* AgCa2GaTe4 (space group I-42m): r2SCAN electron effective mass 0.22 electron masses
* ordered GaI₀.₅Br₀.₅ (space group C2/m): vdW-DF-C09 (remark: doubtful) electron effective mass 0.12 electron masses
* C20H10N2 (space group P-1), at 4 GPa: rVV10 (remark: doubtful: the cell isn't fully relaxed) electron effective mass 2.10 electron masses
* GeI3 (space group R-3): rev-vdW-DF2 electron effective mass 0.94 electron masses
* Ba₂AlGaSn₂H₂ (space group P3m1), +2.25% strain applied along the [0001] axis: PBEsol electron effective mass 0.07 electron masses
* C₆H₄BrNO₃ (space group P2₁/c), pressure: 1 GPa: optB88-vdW (remark: doubtful) electron effective mass 2.22 electron masses
* stannite Cu₂CdSiTe₄, +2.4% biaxial strain parallel to (110), zero out-of-plane strain: HSE06 electron effective mass 0.11 electron masses
* aluminum monotelluride (space group C2/m), in the unit cell of GaTe: rev-vdW-DF2 (remark: doubtful) electron effective mass 0.38 electron masses
* Sn₂ZrPbO₆ (space group P4mm), pressure: 7.5 GPa: PBEsol electron effective mass 0.32 electron masses
* In₆Al₃GaP₁₀ (space group Pm), under biaxial strain of -1.5% in the (100) plane: HSE06 electron effective mass 0.19 electron masses
* α-krypton difluoride (space group I4/mmm), pressure: 1 GPa: HSE06+D3 electron effective mass 1.05 electron masses
* PdSe₅SF₂ (space group P1): r2SCAN+rVV10 (remark: doubtful) electron effective mass 0.98 electron masses